DFT results

r2SCAN+U predicts that Ni<sub>6</sub>SiO<sub>8</sub> (Fm-3m, #225) has a bulk modulus of 195 GPa.
r²SCAN gives calcium yttrium oxide (Ca<sub>3</sub>YO<sub>4</sub>) (P-31m, #162) a bulk modulus of 85 GPa.
r²SCAN gives cobalt ruthenium boride (Co<sub>3</sub>RuB<sub>5</sub>) (Cm, #8) a bulk modulus of 256 GPa.
r²SCAN gives Pb8Bi (I4/mmm) a bulk modulus of 45 GPa.
r²SCAN predicts that copper gallium sulfide (Cu<sub>3</sub>GaS<sub>4</sub>) (I-42m, #121) has a bulk modulus of 88 GPa.
r2SCAN+rVV10 gives Be<sub>3</sub>SiAs<sub>2</sub>Te<sub>2</sub> (I-42d, #122) a bulk modulus of 73 GPa.
r2SCAN+rVV10 gives cesium antimonide (Cs<sub>2</sub>Sb<sub>3</sub>) (Fmmm, #69) a bulk modulus of 11 GPa.
r²SCAN gives delafossite LaCuO2 (R-3m) a bulk modulus of 108 GPa. When it is measured, the bulk modulus is 154 GPa (delafossite, powder, 298 K, 3rd-order Birch-Murnaghan fit, high-pressure XRD).
r2SCAN+rVV10 predicts that Sr<sub>7</sub>Ge<sub>5</sub>N<sub>4</sub> (P2<sub>1</sub>/m, #11) has a bulk modulus of 55 GPa.
r2SCAN+rVV10 gives InSbS (Pnma, #62) a bulk modulus of 20 GPa.
r²SCAN gives tungsten aluminum silicide (W<sub>2</sub>AlSi<sub>3</sub>) (P4mm, #99) a bulk modulus of 217 GPa.
r2SCAN+D4 predicts that C<sub>16</sub>H<sub>20</sub>B<sub>2</sub>N<sub>2</sub> (P2<sub>1</sub>/c, #14) has a bulk modulus of 14 GPa.
r²SCAN gives CaBeAlSiAs (P3m1) a bulk modulus of 70 GPa.
r2SCAN+rVV10 gives rubidium gold hydride (RbAuH<sub>3</sub>) (I4/mmm, #139) a bulk modulus of 20 GPa.
r2SCAN+rVV10 gives lithium gold gallium telluride (LiAuGa<sub>2</sub>Te<sub>4</sub>) (P-4m2, #115) a bulk modulus of 40 GPa.
r2SCAN+rVV10 gives KIn<sub>4</sub>(PF<sub>6</sub>)<sub>4</sub>I (I4, #79) a bulk modulus of 21 GPa.
r²SCAN predicts that yttrium technetium germanide (YTc<sub>2</sub>Ge<sub>2</sub>) (I4/mmm, #139) has a bulk modulus of 138 GPa.
r2SCAN+U gives AgVTeO<sub>6</sub> (Cc, #9) a bulk modulus of 115 GPa.
r²SCAN predicts that Cu2InBSe4 (I-4) has a bulk modulus of 75 GPa.
r²SCAN predicts that barium cobalt nitride (Ba<sub>5</sub>Co<sub>2</sub>N<sub>4</sub>) (P4/ncc, #130) has a bulk modulus of 45 GPa.
r²SCAN predicts that lithium copper telluride (LiCuTe) (F-43m, #216) has a bulk modulus of 49 GPa.
r2SCAN+U gives alpha-cupric molybdate (P-1, #2) a bulk modulus of 57 GPa. Measurements on CuMoO4 (γ, P-1) find a bulk modulus of 68 GPa (third-order Birch-Murnaghan fit, B' = 3.1, high-pressure powder XRD).
r2SCAN+U gives Cr<sub>2</sub>TeO<sub>6</sub> (P4<sub>2</sub>/mnm, #136) a bulk modulus of 222 GPa.
r2SCAN+rVV10 gives γ-selenious anhydride a bulk modulus of 31 GPa.